Simulation summary

According to r2SCAN+rVV10, SnFrAs [P6₃mc] has an electron density of states mass of 0.24 m_e, an effective density of conduction states at 300 K of 3e+18 per cm³, a distance to the next conduction band of 0.49 eV, a hole mass of 0.26 m_e, a hole density of states mass of 0.90 m_e and an effective density of valence states at 300 K of 2.1e+19 per cm³.
According to r2SCAN+rVV10, URb₂Se₂S₂ [Immm] has an electron density of states mass of 6.7 m_e, an effective density of conduction states at 300 K of 4.4e+20 per cm³, a distance to the next conduction band of 0.05 eV, a hole mass of 1.2 m_e, a hole density of states mass of 1.2 m_e and an effective density of valence states at 300 K of 3.3e+19 per cm³.
At the r²SCAN level, Li₂GeWO₆ [R3] shows an electron density of states mass of 1.6 m_e, an effective density of conduction states at 300 K of 5.1e+19 per cm³, a distance to the next conduction band of 1.17 eV, a hole mass of 3.5 m_e, a hole density of states mass of 9.3 m_e and an effective density of valence states at 300 K of 7.2e+20 per cm³.
According to r2SCAN+U, V₄O₃F₉ [P1] has an electron density of states mass of 6.7 m_e, an effective density of conduction states at 300 K of 4.4e+20 per cm³, a distance to the next conduction band of its spin of 0.31 eV, a distance to the conduction bottom of the other spin of 0.53 eV, a hole mass of 5.0 m_e and a hole density of states mass of 6.8 m_e.
At the r2SCAN+rVV10 level, C₁₅H₁₇NO₂ [P1̄] shows an electron density of states mass of 9.0 m_e, an effective density of conduction states at 300 K of 6.8e+20 per cm³, a distance to the next conduction band of 0.01 eV, a hole mass of 11 m_e, a hole density of states mass of 9.0 m_e and an effective density of valence states at 300 K of 6.8e+20 per cm³.
According to r2SCAN+rVV10, Sn₂Sb₂Se₅ [P3̄m1] has an electron density of states mass of 0.24 m_e, an effective density of conduction states at 300 K of 3e+18 per cm³, a distance to the next conduction band of 0.63 eV, a hole mass of 0.26 m_e, a hole density of states mass of 0.95 m_e and an effective density of valence states at 300 K of 2.3e+19 per cm³.
According to r2SCAN+U, BaFeB₂O₆ [P1̄] has an electron density of states mass of 5.3 m_e, an effective density of conduction states at 300 K of 3.1e+20 per cm³, a distance to the next conduction band of its spin of 1.83 eV, a hole mass of 4.9 m_e, a hole density of states mass of 7.7 m_e and an effective density of valence states at 300 K of 5.4e+20 per cm³.
According to r2SCAN+rVV10, CaTl₃K₃Br₈ [R3̄m] has an electron density of states mass of 0.52 m_e, an effective density of conduction states at 300 K of 9.3e+18 per cm³, a distance to the next conduction band of 0.47 eV, a hole mass of 1.2 m_e, a hole density of states mass of 1.3 m_e and an effective density of valence states at 300 K of 3.8e+19 per cm³.
According to r²SCAN, MoBa₂O₅ [Pna2₁] has an electron density of states mass of 10 m_e, an effective density of conduction states at 300 K of 7.9e+20 per cm³, a distance to the next conduction band of 0.00 eV, a hole mass of 7.6 m_e, a hole density of states mass of 11 m_e and an effective density of valence states at 300 K of 9.1e+20 per cm³.
At the r²SCAN level, NpBaLiO₅ [C2/c] shows an electron density of states mass of 41 m_e, an effective density of conduction states at 300 K of 6.6e+21 per cm³, a distance to the next conduction band of 0.00 eV, a hole mass of 2.1 m_e, a hole density of states mass of 2.5 m_e and an effective density of valence states at 300 K of 9.7e+19 per cm³.
At the r2SCAN+rVV10 level, Ba2Te3 [P-1] shows an electron density of states mass of 1.2 m_e, an effective density of conduction states at 300 K of 3.5e+19 per cm³, a distance to the next conduction band of 1.35 eV, a hole mass of 0.77 m_e, a hole density of states mass of 1.4 m_e and an effective density of valence states at 300 K of 4.3e+19 per cm³.
According to r2SCAN+rVV10, UCa₂Rb₃Te₆ [C2/m] has an electron density of states mass of 6.9 m_e, an effective density of conduction states at 300 K of 4.5e+20 per cm³, a distance to the next conduction band of its spin of 0.00 eV, a hole mass of 4.2 m_e, a hole density of states mass of 7.2 m_e and an effective density of valence states at 300 K of 4.8e+20 per cm³.
According to r²SCAN, K₃LiSe₂O₈ [P3̄m1] has an electron density of states mass of 0.63 m_e, an effective density of conduction states at 300 K of 1.2e+19 per cm³, a distance to the next conduction band of 0.83 eV, a hole mass of 5.8 m_e, a hole density of states mass of 19 m_e and an effective density of valence states at 300 K of 2.1e+21 per cm³.
According to r²SCAN, Sr₂CuO₅C [I4/m] has an electron density of states mass of 1.5 m_e, an effective density of conduction states at 300 K of 4.5e+19 per cm³, a distance to the next conduction band of its spin of 1.68 eV, a hole mass of 0.56 m_e, a hole density of states mass of 1.7 m_e and an effective density of valence states at 300 K of 5.6e+19 per cm³.
At the r2SCAN+rVV10 level, NpY₂Rb₃Te₆ [C2/m] shows an electron density of states mass of 0.91 m_e, an effective density of conduction states at 300 K of 2.2e+19 per cm³, a distance to the next conduction band of its spin of 0.13 eV, a distance to the conduction bottom of the other spin of 0.15 eV, a hole mass of 0.90 m_e and a hole density of states mass of 0.60 m_e.
At the r²SCAN level, CuAg₅F₈ [I4̄] shows an electron density of states mass of 9.8 m_e, an effective density of conduction states at 300 K of 7.7e+20 per cm³, a distance to the next conduction band of its spin of 1.02 eV, a distance to the conduction bottom of the other spin of 0.92 eV, a hole mass of 3.9 m_e and a hole density of states mass of 2.7 m_e.
According to r²SCAN, Nb₃TaLi₄O₁₂ [R3] has an electron density of states mass of 9.7 m_e, an effective density of conduction states at 300 K of 7.6e+20 per cm³, a distance to the next conduction band of 0.00 eV, a hole mass of 4.4 m_e, a hole density of states mass of 6.0 m_e and an effective density of valence states at 300 K of 3.7e+20 per cm³.
According to r²SCAN, ScSeS [C2/m] has an electron density of states mass of 0.97 m_e, an effective density of conduction states at 300 K of 2.4e+19 per cm³, a distance to the next conduction band of 0.75 eV, a hole mass of 0.52 m_e, a hole density of states mass of 0.74 m_e and an effective density of valence states at 300 K of 1.6e+19 per cm³.
At the r²SCAN level, Ag₃AsSe₃ [R3c] shows an electron density of states mass of 0.99 m_e, an effective density of conduction states at 300 K of 2.5e+19 per cm³, a distance to the next conduction band of 0.32 eV, a hole mass of 0.49 m_e, a hole density of states mass of 0.51 m_e and an effective density of valence states at 300 K of 9.3e+18 per cm³.
According to r2SCAN+U, CrMgAgCl₆ [P3̄1c] has an electron density of states mass of 6.5 m_e, an effective density of conduction states at 300 K of 4.2e+20 per cm³, a distance to the next conduction band of its spin of 0.00 eV, a distance to the conduction bottom of the other spin of 1.22 eV, a hole mass of 2.0 m_e and a hole density of states mass of 4.1 m_e.
According to r2SCAN+rVV10, C₁₁H₁₂O₅N₂ [P1] has an electron density of states mass of 15 m_e, an effective density of conduction states at 300 K of 1.5e+21 per cm³, a distance to the next conduction band of 1.59 eV, a hole mass of 9.8 m_e, a hole density of states mass of 8.4 m_e and an effective density of valence states at 300 K of 6.1e+20 per cm³.
At the r²SCAN level, WPuO₆ [R3̄] shows an electron density of states mass of 2.3 m_e, an effective density of conduction states at 300 K of 8.6e+19 per cm³, a distance to the next conduction band of its spin of 0.25 eV, a hole mass of 11 m_e, a hole density of states mass of 12 m_e and an effective density of valence states at 300 K of 9.9e+20 per cm³.
At the r2SCAN+U level, Cr₂MgCuBa₂F₁₄ [C2/c] shows an electron density of states mass of 22 m_e, an effective density of conduction states at 300 K of 2.5e+21 per cm³, a distance to the next conduction band of its spin of 0.00 eV, a distance to the conduction bottom of the other spin of 2.97 eV, a hole density of states mass of 14 m_e and an effective density of valence states at 300 K of 1.3e+21 per cm³.
According to r²SCAN, CoNbGe [F4̄3m] has an electron density of states mass of 3.7 m_e, an effective density of conduction states at 300 K of 1.8e+20 per cm³, a distance to the next conduction band of 0.00 eV, a hole mass of 1.0 m_e, a hole density of states mass of 6.3 m_e and an effective density of valence states at 300 K of 3.9e+20 per cm³.